Computed values

rock-salt TaC [Fm-3m], -3% biaxial strain in the (001) plane; DFT-LDA; lowest optical phonon at the zone centre (negative if imaginary) 522.5 cm⁻¹
MoW3S2Se6, 2D slab, +1% equibiaxial in-plane strain; DFT (PBEsol) (remark: doubtful); electron affinity 3.98 eV
GaSc3O6 [R3], -2% biaxial strain in the (0001) plane; PET-OMAD-S (machine-learned potential); volume 10.8 Å³/atom
PbP [Fm-3m], at 4 GPa; WC; volume 22.5 Å³/atom